DFT results

bismuth selenide Bi2Se3 (Imm2) | r2SCAN+rVV10 | magnetic moment: 0.00 Bohr magnetons per atom
iron platinum phosphide FePtP4 (P2_1/c) | r²SCAN | magnetic moment: 0.00 Bohr magnetons per atom